Calculated properties

Q: What does r2SCAN+rVV10 give for wurtzite AlN with 4.17% B on the cation sublattice (film orientation (0001), -3% biaxial strain, Al₄₆B₂N₄₈ simulation cell, one quasi-random structure) (remark: the same calculation in HSE06 missed its lab check)?
A: The calculated energy gap (counting any defect levels) is 5.30 eV.

Q: What does HSE06 on r2SCAN+rVV10 geometries give for wurtzite ZnO with 33.3% Ca on the cation sublattice (zero stress, single Zn₃₂Ca₁₆O₄₈ SQS, lowest-energy unconstrained switching path found, 48 f.u. reversed)?
A: The calculated energy gap (at the transition state) is 3.28 eV.

Task: estimate the PBEsol result for zinc-blende-type Al₀.₈₃Sc₀.₁₇N alloyed with La at a cation fraction of 8.33% (zero stress, one Al₃₆Sc₈La₄N₄₈ special quasirandom structure (SQS)) (remark: the same calculation in HSE06 missed its lab check).
Answer: calculated energy gap (counting any defect levels) 2.46 eV

Task: estimate the r2SCAN+rVV10 result for HfO₂ (Pbcn, SG 60) with cerium at 9.38% of cation sites (zero stress, one Hf₂₉Ce₃O₆₄ special quasirandom structure (SQS)) (remark: not checked against measurements).
Answer: calculated energy gap (counting any defect levels) 2.42 eV

Task: estimate the LDA result for wurtzite AlN with Mg on 16.7% of the cation sites and Ti on 16.7% of the cation sites ((0001) film at 0% biaxial strain, one quasi-random Al32Mg8Ti8N48 cell) (remark: the same calculation in HSE06 missed its lab check).
Answer: calculated energy gap (counting any defect levels) 1.54 eV

Task: estimate the DD-PBE0 on r2SCAN+rVV10 geometries result for SrTiO₃ perovskite ((110) film at -2% biaxial strain, space group Imm2) (remark: not checked against measurements).
Answer: calculated energy gap 3.41 eV

Q: What does HSE06 on r2SCAN+rVV10 geometries give for magnesium-doped HfO₂ in the polar Pca2_1 phase, Mg on 3.12% of cation sites with compensating V_O on 1.56% of O sites ((111) film, biaxial strain ε = +2%, one Hf₃₁MgO₆₃ quasirandom cell, lowest-lying unconstrained +P to −P path found, 32 f.u.)?
A: The calculated energy gap (at the transition state) is 5.62 eV.

Q: What does r²SCAN give for lead-doped Hf₀.₅Zr₀.₅O₂ in the polar Pca2_1 phase, Pb on 9.38% of cation sites with compensating V_O on 4.69% of O sites (zero stress, one Zr₁₅Hf₁₄Pb₃O₆₁ special quasirandom structure (SQS)) (remark: not checked against measurements)?
A: The calculated energy gap (counting any defect levels) is 3.32 eV.